Computed values

Within r²SCAN, S substituting for Al at the Σ3 (112)[1-10] symmetric tilt grain boundary in L12 Al3Sc (substituting for Al 0.4 Å from the boundary plane, one solute atom per 1.64 nm²) (remark: not checked against measurements) is found to have a solute segregation energy, referenced to a substitutional site in bulk Al₃Sc (negative values favour segregation) of -1.53 eV.
the reaction Al(C2H5)I* → AlI* + C2H5* on Al-terminated θ-CuAl2(001) was studied in rev-vdW-DF2 (remark: this method puts whole depositions too far uphill), where its reaction energy at infinite separation of the adsorbed species equals 0.17 eV.
the gas-phase reaction SnH3(NHMe) → SnH2 + MeNH2 was studied in ωB97M(2)//PBE0-D3(BJ) (remark: not checked against measurements), where its ΔH‡ (298 K), one step equals 198.5 kJ mol⁻¹.
Within r2SCAN + a Boltzmann size-effect model, NiB (space group Cmcm) (averaged over orientations, single crystal with fully diffuse surfaces) (remark: not checked against measurements; its bulk resistivity comes from a calculation that missed its lab check) is found to have a 295 K resistivity of a 5 nm-thick film of 20.6 micro-ohm cm, a 295 K resistivity of a 10 nm-thick film of 15.3 micro-ohm cm, a 295 K resistivity of a 20 nm-thick film of 12.4 micro-ohm cm and a 295 K resistivity of a 50 nm-thick film of 10.7 micro-ohm cm.
Cd₂SrGe₂ (space group I4/mmm) (structure optimized with r2SCAN) was studied in HSE, where its mean Fermi velocity v_F equals 6.90 ×10⁵ m/s.
Within HSE, a substitutional Ni impurity at the In site in c-In₂O₃ (charge 0, spin 1/2, on the In site with 6 O at a mean 2.18 Å, about Ci symmetry, nucleus: O with 1 Ni at 1.96 Å and 3 In at 2.19 to 2.25 Å, 1.96 Å from the atom with the most spin, mean of 2 alike) is found to have a p-orbital spin population in the atom's PAW sphere of -0.035 electrons.
gaseous ZrF3(OH) (name: trifluoro(hydroxo)zirconium) was studied in ωB97M-V//ωB97X-D3(BJ) (remark: not checked against measurements), where its VIE equals 12.89 eV, its adiabatic ionisation potential (AIP) equals 11.79 eV, its EA_ad equals 0.19 eV and its vertical detachment energy of the anion equals 1.41 eV.
the gas-phase DEA reaction OsOCl₃ + e⁻ → OsCl₃⁻ + O was studied in PBE0-D3(BJ)//ωB97X-D3(BJ) (remark: not checked against measurements), where its thermodynamic threshold energy at 0 K equals 2.19 eV.
CH₃CH(CH₂)NC(CH₃)NCH(CH₃)CH₃* → CH₃CH(CH₃)NC(CH₃)N* + CH₃CHCH₂* on Al/Ni-terminated NiAl(110) was studied in harmonic transition-state theory on optB88-vdW//rev-vdW-DF2 (remark: the same calculation in rev-vdW-DF2 missed its lab check on barriers), where its base-10 logarithm of the forward reaction rate constant in s⁻¹ at 200 °C equals 6.2, its base-10 logarithm of the forward reaction rate constant in s⁻¹ at 300 °C equals 7.5, its base-10 logarithm of the forward reaction rate constant in s⁻¹ at 400 °C equals 8.4 and its log10 of the reverse rate coefficient in s⁻¹ per surface site at 300 °C, for unit coverages of the reacting species equals 3.4.
Within ωB97M-V//ωB97X-D3(BJ), the homogeneous gas reaction MoOCl₄ + CH₃ → MoOCl₃ + CH₃Cl (abstraction route) is found to have a transmission coefficient κ (Eckart tunneling, highest TS, 100 °C) of 1, a transmission coefficient κ (Eckart tunneling, highest TS, 200 °C) of 1, a transmission coefficient κ (Eckart tunneling, highest TS, 300 °C) of 1 and a transmission coefficient κ (Eckart tunneling, highest TS, 400 °C) of 1.
An O atom (bonded to 3 In and 1 Ga at 2.03 to 2.18 Å) in amorphous In-Ga oxide (In:Ga = 1:1) (defect-free, quenched sample 4) was studied in r2SCAN with semicore states (remark: such values missed their lab check; a learned potential made the glass), where its ¹⁷O quadrupolar coupling constant C_Q equals 2.10 MHz.
wurtzite AlN with Ga on 8.33% of the cation sites and Gd on 8.33% of the cation sites (stress-free, one quasi-random Al40Ga4Gd4N48 cell, single domain) was studied in DFT-LDA (remark: not checked against measurements), where its piezoelectric stress constant e33 equals 1.62 C/m2, its piezoelectric stress constant e31 equals -0.62 C/m2, its piezoelectric stress constant e15 equals -0.41 C/m2 and its effective e31 of a clamped film equals -1.20 C/m2.
Within r²SCAN, polar orthorhombic (Pca21) HfO2 with Mg on 3.12% of the cation sites and compensating vacancies on 1.56% of the O sites ((001) film at -3% biaxial strain, one quasi-random Hf31MgO63 cell) (remark: not checked against measurements) is found to have a unit-cell dimension a of 5.082 Å, a b lattice parameter of 4.877 Å and a cell parameter c of 5.170 Å.
Within r²SCAN, oxygen vacancy, low-density amorphous InGaZnO₄, 4.75 g/cc (independent structural model 3 with 168 atoms) (remark: a learned potential made the glass; not checked against measurements) is found to have a percolation threshold energy for long-range hopping above the most stable site, charge state +2 of 1.59 eV.
Within GGA-PBEsol, the band of the C-C stretch of CH3 bonded to C (mixed with the rock of CH3 bonded to C; one mode per cell) at the reacting site after the step N-H* + Hf(NEtMe)4 → N-Hf(NEtMe)3* + HNEtMe on AlN(10-10), with one NH2 on each top Al and one H on each top N (0.9 nm² cell) (remark: the product may have lower forms) is found to have a harmonic normal-mode frequency of 1033 cm^-1.
Within HISS, an O vacancy near the interface of an amorphous SiO₂ layer on a MoS₂ monolayer (2.5 Å into the amorphous SiO2 from interface 1, total charge +1, reaction: Si-H-Si → Si-Si + H on a nearby anion) (remark: one path at one site in one model; the products have a lower arrangement; not checked against measurements) is found to have a reverse barrier of 2.37 eV and a ΔE_rxn of 0.67 eV.